First-principles data

Au3Ni4 (C2/m, no. 12), magnetic moments reversed on every other (010) plane by TM → calculated electronic band gap 0.00 eV
In4GaAsSb4 (Imm2), +1.6% biaxial strain in the (001) plane by HSE → calculated electronic band gap 0.00 eV
Au5Zn (P-62m, no. 189), -1.5% [0001] uniaxial strain by TPSS → calculated electronic band gap 0.00 eV
AlBiSe (Cmc21) by r²SCAN → calculated electronic band gap 0.00 eV
ordered Ga0.5Al0.5Se (P-6m2, no. 187), (0001) biaxial strain, ε = -1% by PBEsol+D3(BJ) → calculated electronic band gap 0.84 eV
Mn3NbCd8 (P3m1), at 10 GPa by PBEsol+DMFT → calculated electronic band gap 0.00 eV
CaZnBiSb (I4/mmm, no. 139) by HSE → calculated electronic band gap 0.00 eV
RuCo2NiAl4 (P4/mmm, no. 123), under biaxial strain of +2.4% in the (100) plane, other dimensions fixed by HSE → calculated electronic band gap 0.00 eV
Li3CrO3H3 (R3, no. 146) by HSE → calculated electronic band gap 3.13 eV
AgSbO2 (Pma2, no. 28) by rev-vdW-DF2 → calculated electronic band gap 1.33 eV
CsCl-type BaO (Pm-3m) by HISS+SOC → calculated electronic band gap 3.75 eV; vs experiment: BaO (phase not stated): band gap 3.8 eV (123 to 303 K)
ZnAs2F12 (P-1, no. 2), P = 1.5 GPa by HSE06+D3(BJ) → calculated electronic band gap 6.92 eV
CsGeO6Cl (P312, no. 149), ε = +1.6% along [11-20], all other strain components zero by r2SCAN0 → calculated electronic band gap 5.14 eV
FeBiTe (P21/c, no. 14) by HSEsol → calculated electronic band gap 0.70 eV
NpRh2Ge2 (I4/mmm), +1.5% biaxial strain in the (110) plane by LDA (VWN) → calculated electronic band gap 0.00 eV
Cr2FePt9 (P4/mmm, no. 123) by HSE12 → calculated electronic band gap 0.00 eV
Cd5Hg2S7 (R3m, no. 160) by HSE → calculated electronic band gap 1.37 eV
CoNi2 (C2/m, no. 12) by PBEsol+DMFT → calculated electronic band gap 0.00 eV
LiH4PCO3 (P21/c, no. 14), +2.4% [010] uniaxial strain by r2SCANh → calculated electronic band gap 7.33 eV
Rb2LiPF6 (Fm-3m, no. 225) by MS2 → calculated electronic band gap 4.17 eV
TaMoN2 (Pmma) by HSEsol+SOC → calculated electronic band gap 0.00 eV
AlB2-type uranium disilicide, (10-10) biaxial strain, ε = +1% by GGA-PBEsol → calculated electronic band gap 0.00 eV
Al8P7As (Fmm2), on the lattice of Ga8P7As by SCAN0 → calculated electronic band gap 3.05 eV
HfPdNiGa (F-43m) by GGA-PBEsol → calculated electronic band gap 0.00 eV